At the HSE06 level, Pb4S2SeTe (R3m) shows a computed direct band gap of 0.794 eV.